Computed values

[r2SCAN-D4//PBE0-D3(BJ)] gas-phase reaction B(OtBu)3 + H2O → B(OH)(OtBu)2 + tBuOH (remark: not checked against measurements; the barrier from the reactants' complex may be much higher): H_TS − ΣH(separated reactants) at 298 K, one step = 84.4 kJ/mol
[CCSD(T)//PBE0-D3(BJ)] gas-phase reaction SnEt4 + H2O → SnEt3(OH) + C2H6 (remark: not checked against measurements; the barrier from the reactants' complex may be much higher): H_TS − ΣH(separated reactants) at 298 K, one step = 145.0 kJ/mol
[PBE0-D3(BJ)] gas-phase reaction SiHMe(OEt)2 + NH3 → SiHMe(NH2)(OEt) + EtOH (remark: not checked against measurements; the barrier from the reactants' complex may be much higher): H_TS − ΣH(separated reactants) at 298 K, one step = 100.7 kJ/mol, ΔS^‡ of the elementary step at 298 K and 1 bar, vs. separated reactants = -163 J/(mol K)
[ωB97M-V//PBE0-D3(BJ)] gas-phase reaction Ru(EtCp)Et(CO)2 + NH3 → RuEt(NH2)(CO)2 + EtCpH (remark: not checked against measurements; the saddle lies below the separated products; the barrier from the reactants' complex may be much higher): H_TS − ΣH(separated reactants) at 298 K, one step = 162.6 kJ/mol, single-step Gibbs energy of the transition state relative to separated reactants at 298 K and 1 bar = 210 kJ/mol, single-step Gibbs energy of the transition state relative to separated reactants at 500 K and 1 bar = 243 kJ/mol, single-step Gibbs energy of the transition state relative to separated reactants at 700 K and 1 bar = 276 kJ/mol
[CCSD(T)//ωB97X-D3(BJ)] gas-phase reaction MoO2Br2 + cyclo[OSiH2OSiH2] → MoO2(OSiH2OSiH2Br)Br, second reactant: a molecular model of a siloxane ring of two Si; surface modeled: silica (remark: not checked against measurements; its basis overbinds saddles with such heavy atoms, so the barrier is probably too low): activation enthalpy at 298 K relative to the separated reactants on the singlet surface = -7.5 kJ/mol
[CCSD(T)//ωB97X-D3(BJ)] exchange reaction BCl3(g) + Al(CH3)3(g) → BCl2CH3(g) + Al(CH3)2Cl(g) (remark: not checked against measurements): activation enthalpy at 298 K relative to the separated reactants on the singlet surface = 5.0 kJ/mol
[ωB97M-V//ωB97X-D3(BJ)] the gas-phase oxidative addition NiCl2 + H2O → NiH(OH)Cl2 (remark: this method missed its lab check on activation energies): enthalpic barrier at 298 K from infinitely separated reactants along the triplet reaction path = 311.0 kJ/mol
[CCSD(T)//PBE0-D3(BJ)] the gas-phase reaction SiHMe(OEt)2 + H2O → SiH(OH)(OEt)2 + CH4 (remark: not checked against measurements; the barrier from the reactants' complex may be much higher): H_TS − ΣH(separated reactants) at 298 K, one step = 171.2 kJ/mol
[r2SCAN-D4//PBE0-D3(BJ)] gas-phase reaction ZnMe(OiPr) → ZnHMe + Me2CO (remark: not checked against measurements): one-step activation enthalpy at 298 K = 119.6 kJ/mol
[RPBE//PBE0-D3(BJ)] the gas-phase reaction Al(N(CH3)2)2Cp → AlH(N(CH3)2)Cp + CH3NCH2 (remark: the same calculation in ωB97M-V missed its lab check on main-group barriers): ΔH‡(298 K), single step = 145.4 kJ/mol
[ωB97M-V//PBE0-D3(BJ)] gas-phase reaction La(OEt)3 + NH3 → La(NH2)(OEt)2 + EtOH (remark: not checked against measurements; the saddle lies below the separated products; the reactants first form a complex; the barrier from the reactants' complex may be much higher): H_TS − ΣH(separated reactants) at 298 K, one step = -5.3 kJ/mol, single-step Gibbs energy of the transition state relative to separated reactants at 298 K and 1 bar = 42 kJ/mol, single-step Gibbs energy of the transition state relative to separated reactants at 500 K and 1 bar = 75 kJ/mol, single-step Gibbs energy of the transition state relative to separated reactants at 700 K and 1 bar = 108 kJ/mol
[r2SCAN+rVV10//PBE0-D3(BJ)] gas-phase reaction AlH2(Me-amd) → AlH2(CH3) + CH3NCNCH3, Me-amd: N,N'-dimethylacetamidinate (remark: the same calculation in ωB97M-V missed its lab check on main-group barriers; the saddle lies below the separated products; a bond opens before this saddle, over an unknown barrier): ΔH‡(298 K), single step = 234.1 kJ/mol
[r2SCAN-D4//ωB97X-D3(BJ)] homogeneous gas reaction Al(C2H5)3 + OH → Al(CH3CH)(C2H5)2 + H2O (abstraction route) (remark: the same calculation in ωB97M-V missed its lab check on activation energies; the saddle lies below the separated products): ΔH‡ (298 K, doublet path, vs. separated reactants) = -161.7 kJ/mol
[PW6B95-D3(BJ)//ωB97X-D3(BJ)] gas-phase silylation Pt(CH3)3Cp + SiH4 → Pt(SiH3)(CH3)3 + CpH (remark: not checked against measurements): activation enthalpy at 298 K relative to the separated reactants on the singlet surface = 132.3 kJ/mol
[ωB97M-V//PBE0-D3(BJ)] gas-phase reaction B(vinyl)3 → BH(vinyl)2 + C2H2 (remark: not checked against measurements): one-step activation enthalpy at 298 K = 206.4 kJ/mol, one-step Gibbs energy of the transition state relative to the reactants at 298 K and 1 bar = 201 kJ/mol, one-step Gibbs energy of the transition state relative to the reactants at 500 K and 1 bar = 197 kJ/mol, one-step Gibbs energy of the transition state relative to the reactants at 700 K and 1 bar = 191 kJ/mol
[PBE0-D3(BJ)] gas-phase reaction InMe2(NiPr2) → InMe2(NHiPr) + propene (remark: not checked against measurements): one-step activation enthalpy at 298 K = 260.0 kJ/mol, single-step entropy of the transition state relative to the reactants at 298 K and 1 bar = 0 J/(mol K)
[PW6B95-D3(BJ)//ωB97X-D3(BJ)] exchange reaction Si(CH3)4(g) + BH3(g) → SiH(CH3)3(g) + BH2CH3(g) (remark: not checked against measurements): activation enthalpy at 298 K relative to the separated reactants on the singlet surface = 41.3 kJ/mol
[ωB97M-V//PBE0-D3(BJ)] gas-phase reaction SiH3I → SiHI + H2 (remark: this method missed its lab check on main-group barriers): ΔH‡(298 K), single step = 245.8 kJ/mol
[PW6B95-D3(BJ)//ωB97X-D3(BJ)] gas-phase reaction NH3 + cyclo[OSiH2OSiH2OSiH2] → NH2SiH2OSiH2OSiH2OH, second reactant: a molecular model of a siloxane ring of three Si; surface modeled: silica (remark: not checked against measurements): activation enthalpy at 298 K relative to the separated reactants on the singlet surface = 113.8 kJ/mol
[r2SCAN-D4//PBE0-D3(BJ)] the gas-phase reaction Ir(EtCp)(C2H4)2 + NH3 → Ir(NH2)(C2H4)2 + EtCpH (remark: not checked against measurements; the saddle lies below the separated products; the barrier from the reactants' complex may be much higher): H_TS − ΣH(separated reactants) at 298 K, one step = 135.0 kJ/mol
[r2SCAN-D4//PBE0-D3(BJ)] gas-phase reaction RuF3 + H2 → RuHF2 + HF (remark: not checked against measurements; oxidative addition wasn't searched): H_TS − ΣH(separated reactants) at 298 K, one step = 35.2 kJ/mol
[ωB97M(2)//PBE0-D3(BJ)] gas-phase reaction Ta(NEt2)5 + HF → TaF(NEt2)4 + HNEt2 (remark: not checked against measurements; the barrier from the reactants' complex may be much higher): H_TS − ΣH(separated reactants) at 298 K, one step = 0.7 kJ/mol
[CCSD(T)//PBE0-D3(BJ)] gas-phase reaction GeCl4 + H2S → GeCl3(SH) + HCl (remark: not checked against measurements; the barrier from the reactants' complex may be much higher): H_TS − ΣH(separated reactants) at 298 K, one step = 139.1 kJ/mol
[PW6B95-D3(BJ)//ωB97X-D3(BJ)] gas-phase abstraction Pt(CH3)2(cod) + H → Pt(CH2)(CH3)(cod) + H2, cod: 1,5-cyclooctadiene (remark: the same calculation in ωB97M-V missed its lab check on activation energies): ΔH‡ (298 K, doublet path, vs. separated reactants) = 13.6 kJ/mol
[r2SCAN-D4//PBE0-D3(BJ)] the gas-phase reaction SiMe3(O2CH) → SiHMe3 + CO2 (remark: not checked against measurements): one-step activation enthalpy at 298 K = 211.5 kJ/mol
[PBE0-D3(BJ)] gas-phase reaction SiHF3 → SiF2 + HF (remark: the same calculation in ωB97M-V missed its lab check on main-group barriers): ΔH‡(298 K), single step = 348.6 kJ/mol, entropy change on activation at 298 K and 1 bar, one step = 18 J/(mol K)
[PBE0-D3(BJ)//ωB97X-D3(BJ)] gas-phase reaction Ru(tmm)(CO)2 + C6H5OH → RuH(OC6H5)(tmm)(CO)2, second reactant: a molecular model of a phenolic hydroxyl; surface modeled: an oxidised carbon mask, or a resist; tmm: trimethylenemethane (remark: not checked against measurements): enthalpic barrier at 298 K from infinitely separated reactants along the triplet reaction path = 218.0 kJ/mol
[ωB97M(2)//PBE0-D3(BJ)] gas-phase reaction CoCl2 + H2 → CoHCl + HCl (remark: not checked against measurements; the saddle lies below the separated products; oxidative addition wasn't searched): H_TS − ΣH(separated reactants) at 298 K, one step = 135.5 kJ/mol
[CCSD(T)//PBE0-D3(BJ)] gas-phase reaction AlMe2Cl + HF → AlMeFCl + CH4 (remark: not checked against measurements; the reactants first form a complex; the barrier from the reactants' complex may be much higher): H_TS − ΣH(separated reactants) at 298 K, one step = -16.9 kJ/mol
[r2SCAN-D4//PBE0-D3(BJ)] gas-phase reaction Sc(MeCp)3 + NH3 → Sc(MeCp)2(NH2) + MeCpH (remark: not checked against measurements; the saddle lies below the separated products; the barrier from the reactants' complex may be much higher): H_TS − ΣH(separated reactants) at 298 K, one step = 5.7 kJ/mol
[PBE0-D3(BJ)] the gas-phase reaction TeBr2 + NH3 → TeBr(NH2) + HBr (remark: not checked against measurements; the barrier from the reactants' complex may be much higher): H_TS − ΣH(separated reactants) at 298 K, one step = 97.7 kJ/mol, ΔS^‡ of the elementary step at 298 K and 1 bar, vs. separated reactants = -145 J/(mol K)
[ωB97M-V//ωB97X-D3(BJ)] gas-phase reaction MoO2Br2 + C6H5OH → MoO(OC6H5)(OH)Br2, second reactant: a molecular model of a phenolic hydroxyl; surface modeled: an oxidised carbon mask, or a resist (remark: not checked against measurements): activation enthalpy at 298 K relative to the separated reactants on the singlet surface = 76.7 kJ/mol